Calculated properties

amorphous SiO2 with 4.1 OH per nm², reaction Mo(cht)(CO)3 → Mo(cht)(CO)2* + CO (Mo(cht)(CO)3 = tricarbonyl(cycloheptatriene)molybdenum) at a full inhibitor layer of bis(dimethylamino)dimethylsilane (bound by SiMe2(NMe2)2 + H* → SiC4H12N* + C2H7N; 2.1 per nm²), 1.45 nm² cell / HSE06-D3(BJ)//r2SCAN+rVV10 (remark: not checked against measurements; an unconfirmed saddle; one patch of a glass that a learned potential made; other bonds change too; the slab has a lower form) / apparent activation energy relative to the separated reactants 1.53 eV / activation energy Ea referenced to the adsorbed state 2.41 eV / change in transition-state energy on inhibition, inhibited minus uninhibited, most favourable site on each surface 0.96 eV